Simulation summary

Q: What does r²SCAN give for the Zr-Ga compound ZrGa (space group #166)?
A: The formation energy is -0.58 eV/atom.

Q: What does r²SCAN give for TbRh2CuB2 (space group Cmmm)?
A: The formation energy is -0.53 eV/atom.

Q: What does HSE give for cesium rubidium lutetium fluoride (Cs2RbLuF6) (space group #148)?
A: The formation energy is -3.43 eV/atom.

Task: estimate the r2SCAN+rVV10 result for potassium palladium antimonide (K2PdSb2) (space group #63).
Answer: formation energy -0.44 eV/atom

Task: estimate the r²SCAN result for uranium oxide (UO3) (space group #12).
Answer: formation energy -3.22 eV/atom
Experimentally, UO3 (phase not stated) has a formation enthalpy of -302 kcal/mol (298 K).

Task: estimate the r2SCAN+rVV10 result for NiAs-type IrTe.
Answer: formation energy 0.07 eV/atom

Q: What does r²SCAN give for Ba3Nb4O12 (space group P4mm)?
A: The formation energy is -3.10 eV/atom.

Task: estimate the r²SCAN result for calcium tin hydride (Ca3SnH2) (space group #63).
Answer: formation energy -0.75 eV/atom

Q: What does GGA-PBE give for the Zr-Fe compound Zr3Fe (space group #63)?
A: The formation energy is -0.13 eV/atom.

Task: estimate the r2SCAN+rVV10 result for rubidium molybdenum bromide (Rb3Mo2Br9) (space group #160).
Answer: formation energy -1.32 eV/atom

Q: What does GGA-PBE give for rock-salt TmAs (space group #225)?
A: The formation energy is -1.51 eV/atom.
Experiment gives it a formation enthalpy of -72.8 kcal/mol, or -1.58 eV/atom (NaCl structure).

Task: estimate the r²SCAN result for silver strontium tin telluride (Ag2SrSnTe4) (space group #23).
Answer: formation energy -0.59 eV/atom